| compound | symmetry | system | theory | result | experiment |
|---|---|---|---|---|---|
| NiAs-type IrSn | P63/mmc | (20-21) surface | DFT (r2SCAN) | surface energy 1.55 J/m² | - |
| diamond-cubic Ge | Fd-3m | (100) surface | DFT (r2SCAN) | IP 4.83 eV | Ge (Fd-3m): ionisation energy = 4.74 eV (single crystal, cleaved surface after annealing at 450 K, p-type sample, photoelectric threshold) |